{"formula": "CaYbAsBr", "sg": "R3m", "xc": "r2SCAN+rVV10", "average Bader charge of Ca [e]": 1.44, "average Bader charge of Yb [e]": 1.44, "average Bader charge of As [e]": -1.97, "average Bader charge of Br [e]": -0.90}
{"formula": "La2Rh2Al", "sg": "#15", "xc": "r²SCAN", "average Bader charge of La [e]": 1.31, "average Bader charge of Rh [e]": -1.78, "average Bader charge of Al [e]": 0.94}
{"formula": "TaCo3Zn2", "sg": "Cmmm", "xc": "r²SCAN", "average Bader charge of Ta [e]": 1.12, "average Bader charge of Co [e]": -0.43, "average Bader charge of Zn [e]": 0.09}
{"formula": "LiCeNi4", "sg": "#216", "xc": "r²SCAN", "average Bader charge of Li [e]": 0.85, "average Bader charge of Ce [e]": 1.23, "average Bader charge of Ni [e]": -0.52}
{"formula": "Cr3FeIr12", "sg": "P4/mmm", "xc": "r²SCAN", "average Bader charge of Cr [e]": 1.15, "average Bader charge of Fe [e]": 0.90, "average Bader charge of Ir [e]": -0.36}
{"formula": "Nd5Co21B4", "sg": "#191", "xc": "r²SCAN", "average Bader charge of Nd [e]": 1.45, "average Bader charge of Co [e]": -0.25, "average Bader charge of B [e]": -0.52}
{"formula": "K2RuTe3O12", "sg": "#166", "xc": "r²SCAN", "average Bader charge of K [e]": 0.92, "average Bader charge of Ru [e]": 2.00, "average Bader charge of Te [e]": 3.45, "average Bader charge of O [e]": -1.18}
{"formula": "YRh2Pt", "sg": "#166", "xc": "r²SCAN", "average Bader charge of Y [e]": 1.78, "average Bader charge of Rh [e]": -0.49, "average Bader charge of Pt [e]": -0.80}
{"formula": "LaPO4", "sg": "P6222", "xc": "r²SCAN", "average Bader charge of La [e]": 2.32, "average Bader charge of P [e]": 3.87, "average Bader charge of O [e]": -1.55}
{"formula": "Sr3InGe3", "sg": "#12", "xc": "r²SCAN", "average Bader charge of Sr [e]": 1.32, "average Bader charge of In [e]": -0.14, "average Bader charge of Ge [e]": -1.27}
{"formula": "Fe2Rh4ZnGa", "sg": "#123", "xc": "r²SCAN", "average Bader charge of Fe [e]": 0.74, "average Bader charge of Rh [e]": -0.62, "average Bader charge of Zn [e]": 0.41, "average Bader charge of Ga [e]": 0.57}
{"formula": "SrMn3O(PO4)3", "sg": "#11", "xc": "r2SCAN+U", "average Bader charge of Sr [e]": 1.71, "average Bader charge of Mn [e]": 1.93, "average Bader charge of P [e]": 3.88, "average Bader charge of O [e]": -1.47}
{"formula": "AcMg2Ag", "sg": "#63", "xc": "r²SCAN", "average Bader charge of Ac [e]": 1.19, "average Bader charge of Mg [e]": 0.82, "average Bader charge of Ag [e]": -2.83}
{"formula": "LiNb5O8", "sg": "P21/c", "xc": "r²SCAN", "average Bader charge of Li [e]": 0.91, "average Bader charge of Nb [e]": 1.85, "average Bader charge of O [e]": -1.27}
{"formula": "Y4NiGa3", "sg": "Pmm2", "xc": "r²SCAN", "average Bader charge of Y [e]": 1.54, "average Bader charge of Ni [e]": -1.63, "average Bader charge of Ga [e]": -1.51}
{"formula": "CaHfPt", "sg": "P4/nmm", "xc": "r²SCAN", "average Bader charge of Ca [e]": 1.36, "average Bader charge of Hf [e]": 1.45, "average Bader charge of Pt [e]": -2.81}